Task: estimate the rev-vdW-DF2 result for solid Zr(C13H21)(Me)3 (C13H21 has SMILES CC(C)(C)c1cc[c-](C(C)(C)C)c1) (molecular crystal, space group P21/c, 4 formula units per primitive cell, hypothetical packing copied from the Hf analogue).
Answer: mean Zr-C bond length 2.427 angstrom, shortest C···H contact between neighbouring molecules 2.56 angstrom, shortest nonbonded H...H distance between molecules 2.12 angstrom and shortest nonbonded C...C distance between molecules 3.60 angstrom